| Compound | Space group | Theory | Result |
|---|---|---|---|
| La₆BiP₂Te₃ | C2/m, monoclinic | r2SCAN+rVV10 | states at the Fermi level per eV per atom of its element (Te 5p) 0.059 |
| G-La2Si2O7 | P21/c | DFT-r2SCAN | mean Bader charge (La) 2.26 e; mean Bader charge (Si) 3.31 e; mean Bader charge (O) -1.59 e |
| RhO | P4₂/mmc, tetragonal | DFT-HSE06 | calculated band gap 0.0 eV |
| USnBr₆ | P-1, triclinic | r2SCAN+rVV10 | bulk modulus 10 GPa |